Computed values

Calculations on an In atom (bonded to 6 O; 2.53 Å from the defect) at interstitial H (charge -1; as a hydroxyl; nearest metals Zn at 2.5 Å, In at 2.5 Å, In at 2.5 Å, In at 2.7 Å and Zn at 2.9 Å) in amorphous 4:2:3 indium-gallium-zinc oxide with HSE06 on r2SCAN geometries (remark: such values missed their lab check, which had only other elements; a learned potential made the glass; it may ionize in a larger cell; metals trap two of the electrons, and in HSE06 such forms are almost never as stable as charge +1) yield a nuclear quadrupole interaction constant C_Q(¹¹⁵In) of -97 MHz.